Computed values

With RPBE, we obtain for the (100) facet of tetragonal rhodium zinc arsenide (Rh4Zn3As) (space group No. 123) a DFT-RPBE adsorption energy E_ad of molecularly adsorbed H2 of -0.24 eV.